First-principles data

| Formula | Symmetry | System | Functional | Calculated band gap [eV] |
|---|---|---|---|---|
| Ti6Si2CF6 | P-31m, no. 162 | - | HSE06+D3(BJ) | 0.92 |
| ordered Ba0.5Ca0.5As(11-20) | P-6m2, no. 187 | 14.2 Å slab | HSE06 hybrid DFT | 0.25 |
| SnSi2Ge3 | C2/m | (100) surface, 17.2 Å film, hydrogen-capped | LAK | 1.05 |
| Al3GaS4I4 | Cm, no. 8 | - | DFT-LDA | 1.10 |